{"formula": "AgBi5Se8", "sg": "F-43m", "xc": "r2SCAN+rVV10 and r2SCAN", "conduction-band Fröhlich electron–phonon coupling constant": 0.699, "binding energy of the electron polaron [meV]": 13, "electron polaron effective mass [mₑ]": 0.31, "hole polaron coupling constant (Froehlich alpha)": 1.50, "E_b (hole polaron) [meV]": 29, "hole-polaron mass m_pol [mₑ]": 1.7}
{"formula": "CaPdTeO6", "sg": "P-31c", "case": "holes", "xc": "HSE06 + spin-orbit coupling", "remark": "The holes are so heavy that they may hop rather than move in bands, which the calculation assumes", "thermoelectric power at 600 K and a carrier density of 1e+18 cm⁻³ [μV K⁻¹]": 825, "thermoelectric power at 600 K and a carrier density of 1e+19 cm⁻³ [μV K⁻¹]": 626, "thermoelectric power at 600 K and a carrier density of 1e+20 cm⁻³ [μV K⁻¹]": 428, "thermoelectric power at 600 K and a carrier density of 1e+21 cm⁻³ [μV K⁻¹]": 232}